Calculated properties

With DFT-PBEsol, we obtain for a (110)-oriented slab of cobalt monoaluminide (CoAl) (~8 Å thick) a work function of 4.9 eV.